DFT results

| compound | space group | case | theory | remark | isotropic ²⁹Si hyperfine coupling a [MHz] | axial ²⁹Si hyperfine coupling b (A∥ = a + 2b) [MHz] |
|---|---|---|---|---|---|---|
| diamond cubic Si | Fd-3m | interstitial Ru, charge +1, spin 1/2, about D2d symmetry, nucleus: Si with 4 Si at 2.33 to 2.40 Å and 1 Ru at 2.44 Å, 2.44 Å from the atom with the most spin, mean of 4 alike | DD-PBE0 on HSE06 geometries | the isotropic part lacks core polarization | -6.38 | -8.49 |
| beta-Si3N4 | - | C_Si-H_i complex, charge 0, spin 1/2, about Cs symmetry, nucleus: Si with 4 N at 1.72 to 1.77 Å, 2.72 Å from the atom with the most spin, mean of 2 alike | r2SCAN on HSE06 geometries | this charge is never the stable one; the isotropic part lacks core polarization | -28.3 | -1.90 |
| 4H-SiC | - | Cl_C-O_i complex, 4H polytype, charge 0, spin 1/2, on the quasi-cubic site of C, about Cs symmetry, nucleus: Si with 3 C at 1.85 Å, 1 Cl at 2.21 Å and 2 Si at 2.59 Å, with the most spin | DFT-HSE06 | the isotropic part lacks core polarization | -177 | -46.1 |
| low quartz (SiO2) | - | Na_i defect, charge 0, spin 1/2, about C1 symmetry, nucleus: Si with 4 O at 1.69 to 1.76 Å, with the most spin | DFT-HSE06 | this charge is never the stable one; the isotropic part lacks core polarization | -1149 | -42.6 |